DFT results

Co [Fm-3m, no. 225], Ag impurity on the (111) surface, vicinal (332) face without reconstruction, 11.3 Å terraces separated by close-packed B ledges (triangular microfacets), one Ag solute per 7.3 Å of ledge, incorporated in place of an edge Co atom by r2SCAN+rVV10 on rescaled PBEsol geometries => Ag site moment, m(Ag) 0.0 μB